Simulation summary

| crystal | space group | case | functional | remark | result |
|---|---|---|---|---|---|
| Y4CN | Imma | (110) surface, 5.0 Å film | PBEsol | - | density of states within about 0.2 eV of the Fermi level 0.858 states/eV per atom |
| PdAu | Pmma, orthorhombic | - | MS1 | - | density of states within about 0.2 eV of the Fermi level 0.783 states/eV per atom; mean Fermi velocity 3.639 10⁵ m/s |
| Mg2LaZn4 | I4/mmm | (100) surface, 6.9 Å film | HISS+SOC | doubtful | density of states within about 0.2 eV of the Fermi level 0.668 states/eV per atom |
| Sb₃Se₄ | R-3m, rhombohedral | - | optB86b-vdW | - | density of states within about 0.2 eV of the Fermi level 0.421 states/eV per atom |
| NiCu₅ | P-3m1, trigonal | - | r2SCAN+rVV10 | - | density of states within about 0.2 eV of the Fermi level 0.403 states/eV per atom; spin polarisation near the Fermi level -18.47 %; largest spin moment on one atom 0.415 μB |
| Ga₄N₃As | Cm, monoclinic | - | r2SCAN+SOC | - | density of states within about 0.2 eV of the Fermi level 0.058 states/eV per atom |
| AuCu₄ | I4/mmm, tetragonal | (1 0 1)-oriented surface, 10.7 Å thin film | PBEsol | - | density of states within about 0.2 eV of the Fermi level 0.316 states/eV per atom |
| Sr2Zn6Ga3 | P-62m | (10-10) surface, 13.3 Å film | r2SCAN+D3(BJ)-ATM | - | density of states within about 0.2 eV of the Fermi level 0.397 states/eV per atom |
| CaMgZn₂Al | I-4m2, tetragonal | (1 0 0)-oriented surface, 12.6 Å thin film | HSE06 | - | density of states within about 0.2 eV of the Fermi level 0.488 states/eV per atom |
| Y3RhPd2InSn2 | Amm2 | - | HSE06 | - | density of states within about 0.2 eV of the Fermi level 0.376 states/eV per atom |
| VFe₂Pt₃ | - | (110)-cut slab, thickness ≈ 8 Å, indexed as {110} in the underlying tetragonal cell | PBEsol | doubtful | density of states within about 0.2 eV of the Fermi level 1.043 states/eV per atom; spin polarisation near the Fermi level -25.98 %; largest spin moment on one atom 3.082 μB |
| Ti₆NiAs₂ | - | (10-10)-cut slab, approximately 12 Å thick, indexed in the unit cell of the ordered structure | HSE06 | - | density of states within about 0.2 eV of the Fermi level 0.448 states/eV per atom; spin polarisation near the Fermi level 14.29 %; largest spin moment on one atom 1.251 μB |
| Fe₅Ga | C2/m, monoclinic | (1 0 0)-oriented surface, 3.4 Å thin film | HSE06 | - | density of states within about 0.2 eV of the Fermi level 0.340 states/eV per atom; largest spin moment on one atom 3.219 μB |
| Sr2Pt2Al3 | C2/m | (001) surface, 6.5 Å film | r²SCAN | doubtful | density of states within about 0.2 eV of the Fermi level 0.749 states/eV per atom |
| LuAu4 | I4/m | (100) surface, 9.9 Å film | PBEsol | - | density of states within about 0.2 eV of the Fermi level 0.370 states/eV per atom |
| Mg₂Y₃In | P-3m1, trigonal | (11-20)-oriented surface, 10.6 Å thin film | rev-vdW-DF2 | - | density of states within about 0.2 eV of the Fermi level 1.173 states/eV per atom |